compound	space group	functional	WGP ER (λ = 248 nm) [dB]	wire-grid transmission for the passed polarisation at 248 nm [%]
monoclinic Bi3SbS6	P21	Meep, on r2SCAN+rVV10 with the gap of HSE06	34.9	46
monoclinic Pt2P2HS2Cl	Pc	Meep, on r2SCAN with the gap of HSE06	45.9	41